Calculated properties

Within GGA-PBE, B1 lanthanum monoselenide is found to have a formation energy of -1.99 eV/atom. When LaSe (Fm-3m) is measured, the formation enthalpy is -405 kJ/mol (cubic, 298 K).

K3CdB5O10 (P21/c) was studied in vdW-DF-cx, where its formation energy equals -2.30 eV/atom.

Within revTPSS, spinel cobalt(II) chromite is found to have a formation energy of -1.72 eV/atom. Experiment gives it a formation enthalpy of -1438 kJ/mol (298 K).

thulium nickel borocarbide (No. 139) was studied in GGA-PBE, where its formation energy equals -0.52 eV/atom.